Calculated properties

## BaAg2IrF8 (P2/m), neutral Li interstitial, 36-atom cell
DFT-PBEsol results
density of states within about 0.4 eV of the Fermi energy: 0.437 states/eV per atom
spin polarization near E<sub>F</sub>: -31.26 %
cell spin magnetic moment: 1.997 μ_B
maximum local spin moment: 0.388 μ_B

## ordered InP<sub>0.5</sub>As<sub>0.5</sub> (Pca2<sub>1</sub>), neutral As on the In site (next to 1 As and 3 P), 32-atom cell, μ<sub>i</sub> = μ<sub>i</sub>(pure element)
DFT-HSE06 results
remark: doubtful: it includes the strain energy of another functional's geometry
formation energy E<sub>f</sub>: 1.38 eV

## FeTi<sub>2</sub>O<sub>5</sub> (P-1), N at the O position (next to 2 Fe and 2 Ti), substitution level 1/20
AM05 results
remark: doubtful
cell spin magnetic moment: 0.030 μ_B
maximum local spin moment: 3.628 μ_B

## Ti<sub>2</sub>RhCo<sub>5</sub> (I4/mmm), Al at the Co position (next to 8 Co and 4 Ti), substitution level 1/20
DFT-PBEsol results
remark: doubtful
cell spin magnetic moment: 3.064 μ_B

## MgZn2S3 (Cmc21)
DFT-HSE06 results
unit-cell edge length a: 11.70 Å
unit-cell parameter b: 6.755 Å
lattice constant c: 6.339 Å
theoretical density: 3.331 g cm⁻³
average nearest-neighbor distance: 2.368 Å
shortest interatomic distance: 2.351 Å

## Au<sub>2</sub>Cu<sub>3</sub>InSn<sub>6</sub> (P-3m1), neutral vacancy on the Sn sublattice (site 2 of 3), 36-atom cell, μ<sub>i</sub> = μ<sub>i</sub>(pure element)
DFT-PBEsol results
remark: doubtful
formation energy E<sub>f</sub>: 1.33 eV

## L12 Pt<sub>3</sub>Sn(311) (Pm-3m), 7.2 Å thick layer
DFT-r2SCAN results
surface energy per unit area: 1.63 J m⁻²

## Sc<sub>2</sub>AgAuAl<sub>2</sub> (P3)
DFT-HSE06 results
formation energy: -0.62 eV atom⁻¹

## La<sub>2</sub>NiZnO<sub>6</sub> (C2/m), neutral vacancy on the Zn sublattice, 40-atom cell, μ<sub>i</sub> = μ<sub>i</sub>(pure element)
MS1 results
remark: doubtful: it includes the strain energy of another functional's geometry
formation energy E<sub>f</sub>: 4.79 eV

## ordered Rb<sub>0.5</sub>K<sub>2.5</sub>P (P3m1)
HISS results
remark: doubtful
directionally averaged hole effective mass (harmonic mean): 2.067 m₀

## Hf<sub>2</sub>ZnIn(110) (P4/mmm), 6.4 Å thick layer
HISS results
workfunction: 3.92 eV

## Bi<sub>2</sub>O<sub>3</sub> (P31c)
DFT-PBEsol results
formation energy: -1.26 eV atom⁻¹
expt.: Bi2O3 (monoclinic, P21/c): formation enthalpy -574 kJ/mol (298 K)

## antiferrodistortive SrTiO<sub>3</sub>, Ir at the Ti position, substitution level 1/8
MACE-MPA-0 (machine-learned potential) results
substitution energy: 7.68 eV

## W<sub>3</sub>GeSi<sub>5</sub> (I4mm)
PET-MAD-S 1.6 (machine-learned potential) results
B<sub>0</sub>: 197 GPa

## MgBeSe<sub>2</sub>(110) (I-42d), 4.0 Å thick layer
MS1 results
electron affinity: 2.39 eV

## KNaEuNbO<sub>5</sub>(100) (P4/nmm), 8.5 Å thick layer
DFT-PBEsol results
workfunction: 3.38 eV

## InGa<sub>5</sub>TeSe<sub>5</sub>, two-dimensional structure
DFT (LDA) results
remark: doubtful
electron affinity: 4.25 eV

## Li2O (Fm-3m), (311) surface, 18.0 Å film
rigid-ion Morse (force field) results
surface energy per unit area: 1.45 J m⁻²

## Ca<sub>3</sub>TaN<sub>3</sub> (Cmcm), neutral interstitial Ar atom, 28-atom cell, μ<sub>i</sub> = μ<sub>i</sub>(pure element)
vdW-DF3-opt1 results
remark: doubtful: it includes the strain energy of another functional's geometry
formation energy E<sub>f</sub>: 4.07 eV

## ordered Fe<sub>2</sub>Ga<sub>0.5</sub>Al<sub>2.5</sub> (P4/mmm)
PBEsol+SOC results
density of states within about 0.2 eV of the Fermi energy: 0.695 states/eV per atom
maximum local spin moment: 0.667 μ_B
maximum absolute m<sub>orb</sub> over all atomic sites: 0.045 μ_B

## MnFe2Ni (P-6m2), neutral Mn vacancy, 36-atom cell, from the pure elements
DFT-PBEsol results
remark: doubtful
formation energy E<sub>f</sub>: 2.60 eV

## Rb<sub>2</sub>PdAgF<sub>6</sub> (I4/mmm), Ba at the Rb position, substitution level 1/6
DFT-r2SCAN results
density of states within about 0.4 eV of the Fermi energy: 0.286 states/eV per atom

## zinc blende AlAs(110) (F-43m), 6.0 Å thick layer
DFT-r2SCAN results
average nearest-neighbor distance: 2.435 Å
distance between the top and bottom atomic planes of the slab: 4.435 Å
shortest interatomic distance: 2.419 Å

## Ti<sub>2</sub>PdAl<sub>8</sub> (P4/mmm), Mg at the Ti position, substitution level 1/8
optB88-vdW results
remark: doubtful: it includes the strain energy of another functional's geometry
substitution energy: 1.67 eV

## ordered Sn<sub>0.5</sub>Ge<sub>0.5</sub>InP<sub>2</sub> (Fmm2), neutral In on the Sn site, 32-atom cell, μ<sub>i</sub> = μ<sub>i</sub>(pure element)
DFT-HSE06 results
remark: doubtful: it includes the strain energy of another functional's geometry
formation energy E<sub>f</sub>: -0.37 eV

## ordered WSe<sub>0.5</sub>Te<sub>1.5</sub> (P2<sub>1</sub>/m)
revTPSS results
remark: doubtful
conduction-band effective mass: 0.52 m₀

## Ti<sub>3</sub>Cu(110) (P4/mmm), 8.1 Å thick layer
DFT-PBEsol results
density of states within about 0.2 eV of the Fermi energy: 1.454 states/eV per atom

## FeNi<sub>2</sub>S<sub>4</sub> (I4<sub>1</sub>/amd)
DFT-PBEsol results
density of states within about 0.4 eV of the Fermi energy: 0.543 states/eV per atom

## Nb<sub>6</sub>RuAu (Pm-3)
vdW-DF3-opt1 results
density of states within about 0.4 eV of the Fermi energy: 0.851 states/eV per atom

## ordered Cd<sub>0.75</sub>Zn<sub>0.25</sub>S<sub>0.5</sub>Te<sub>0.5</sub> (P3m1)
DFT-r2SCAN results
atomic volume: 28.5 A^3/atom

## Mg<sub>2</sub>YPd(001) (Cmcm), 16.5 Å thick layer
DFT-r2SCAN results
average nearest-neighbor distance: 2.788 Å
distance between the top and bottom atomic planes of the slab: 15.52 Å
shortest interatomic distance: 2.670 Å

## ordered Mg<sub>0.5</sub>Cd<sub>0.25</sub>Hg<sub>0.25</sub>Te<sub>0.25</sub>Se<sub>0.75</sub> (P1)
DFT-HSE06 results
calculated E<sub>gap</sub>: 1.91 eV